DFT results

We ran r2SCAN on HSE06 geometries on the V_{O}-V_{O} complex in α-quartz SiO2 (charge -1, spin 1/2, about C2 symmetry, nucleus: O with 2 Si at 1.59 to 1.66 Å, 3.27 Å from the atom with the most spin, mean of 2 alike) (remark: in a test radical the isotropic part was over 25% off the all-electron value) and found that its isotropic hyperfine interaction with the oxygen-17 nucleus is -15.3 MHz and its electron–nuclear dipolar coupling constant T for ¹⁷O (A∥ = A_iso + 2T) is -1.18 MHz. When the gas-phase oxidative addition Rh(acac)(cod) + HI → RhH(acac)(cod)I (acac: acetylacetonate, cod: 1,5-cyclooctadiene) is calculated with PBE0-D3(BJ)//ωB97X-D3(BJ) (remark: the same calculation in ωB97M-V missed its lab check on activation energies), the activation enthalpy at 298 K relative to the separated reactants on the singlet surface is -2.7 kJ mol⁻¹.